At the HSE06+D3 level, C2F3N (space group Cmc21) (at 3 GPa) shows a calculated bandgap energy of 8.71 eV.
At the PBEsol level, hexagonal Ge2Ir3SiV3 (space group #189) shows a calculated bandgap energy of 0.00 eV.
According to PBEsol, orthorhombic Cr2Nb6Sn (space group #44) has a V/N of 16.4 Å^3/atom.
At the RPA@PBEsol level, Ti2CrRu (space group Fm-3m) (remark: doubtful: it includes the strain energy of another functional's geometry) shows an E_form of -0.34 eV per atom.
At the PBEsol level, Y5CSe4 (space group I4/m) shows a DOS near E_F (about ±0.2 eV) of 0.432 states/eV per atom.
According to SevenNet-0 (machine-learned potential), tetragonal Cu4MoPt5 (space group #123) ((001) biaxial strain, ε_∥ = +2%, ε_⊥ = 0) has a strain energy of 16.33 meV/atom and an average in-plane stress (σ_xx + σ_yy)/2 (tensile > 0) of 8.674 GPa.
According to HSE06+D3, COTe (space group R3m) (+1% uniaxial strain along [11-20]) has a V/N of 30.4 Å^3/atom.
According to optB88-vdW, BaSrIn4O8 (space group Pm) (at 12 GPa) has a calculated lowest direct band-gap energy E_dir of 2.625 eV.